Simulation summary

[DFT-PBEsol] TaNbN2 in Pmm2, (010) surface, 7.3 Å film: work function = 4.31 eV
[DFT-PBEsol] (11-20) NaMoO2 surface in R-3m, thickness t = 8.5 Å: work function = 2.41 eV
[DFT (r2SCAN)] (010) VCo2NiSi2 surface in P21/m, thickness t = 5.3 Å: work function = 4.87 eV
[DFT-PBEsol] (10-10) CaGa2 surface in P63/mmc, thickness t = 11.5 Å (remark: doubtful: the cells may differ in a second way, such as a distortion that only some of them made, so their differences needn't come from the stated change): work function = 4.29 eV
[DFT-PBEsol] (110) GeNiSi surface in F-43m, thickness t = 7.8 Å: work function = 4.73 eV
[DFT-PBE] (11-20) Zr4AlPb surface in P-6m2, thickness t = 7.5 Å: work function = 3.78 eV
[r2SCAN+rVV10] (10-10) D019 MoCo3 surface, thickness t = 8.8 Å (remark: doubtful): work function = 4.59 eV
[DFT (LDA)] Mn3Ir, (0001) surface slab, around 8 angstroms thick, outermost manganese swapped out for magnesium: work function = 4.32 eV
[DFT-PBE] (10-10) BaTaS3 surface in P63/mmc, thickness t = 18.0 Å: work function = 3.01 eV
[revPBE] (0001) Cu2Al3 surface in P-3m1, thickness t = 10.1 Å: work function = 4.19 eV
[DFT-PBE] Nb2Se3S, sheet: work function = 5.61 eV
[DFT-PBE] FeCl2 in R-3m, isolated sheet, layer count 1: work function = 5.37 eV
[DFT-PBEsol] YNi, (001) surface slab, around 11 angstroms thick, outermost nickel swapped out for silicon: work function = 3.35 eV
[DFT (r2SCAN)] Li2PtSb in F-43m, (110) surface, 9.0 Å film: work function = 4.06 eV
[DFT (LDA)] (11-20) MoP surface in P-6m2, thickness t = 11.3 Å: work function = 4.86 eV
[DFT-PBEsol] Al3Ni2 in R-3m, (10-11) surface, 7.1 Å film: work function = 4.43 eV